First-principles data

Task: estimate the r2SCAN+U result for In₂AlCrO₆ in R3.
Answer: absolute difference between majority- and minority-spin VBM energies 0.99 eV and fully spin-polarised energy range at the bottom of the conduction band 0.06 eV